DFT results

Cu4Mg2TiSnS2Te6 (Cm) by DFT-HSE06 → mixing energy relative to Cu2MgSnSTe3 and Cu2MgTiSTe3 in the Cm structure 2.485 meV atom⁻¹